DFT (r2SCAN) run on Y4NiIn [F-43m] (remark: metallic, and in good metals electrons carry most of the heat) finished: bulk modulus divided by modulus of rigidity = 2.41, longitudinal elastic wave velocity (v_l) = 4.10 km s⁻¹, v_t = 2.12 km s⁻¹, average sound velocity = 2.37 km s⁻¹, Debye temp. = 238 K, κ_ph,min = 0.53 W/m-K
DFT (r2SCAN) run on Zr2TaCu6 [P6/mmm] (remark: metallic, and in good metals electrons carry most of the heat) finished: bulk modulus divided by modulus of rigidity = 2.35, longitudinal elastic wave velocity (v_l) = 5.00 km s⁻¹, v_t = 2.61 km s⁻¹, average sound velocity = 2.92 km s⁻¹, Debye temp. = 357 K, κ_ph,min = 0.96 W/m-K
DFT (r2SCAN) run on Y3Fe7Co2 [R-3m] (remark: metallic, and in good metals electrons carry most of the heat) finished: bulk modulus divided by modulus of rigidity = 1.83, longitudinal elastic wave velocity (v_l) = 5.30 km s⁻¹, v_t = 2.98 km s⁻¹, average sound velocity = 3.31 km s⁻¹, Debye temp. = 395 K, κ_ph,min = 1.0 W/m-K
DFT (r2SCAN) run on Y2ScSe3 [Immm] (remark: metallic, and in good metals electrons carry most of the heat) finished: bulk modulus divided by modulus of rigidity = 2.19, longitudinal elastic wave velocity (v_l) = 4.94 km s⁻¹, v_t = 2.63 km s⁻¹, average sound velocity = 2.94 km s⁻¹, Debye temp. = 309 K, κ_ph,min = 0.71 W/m-K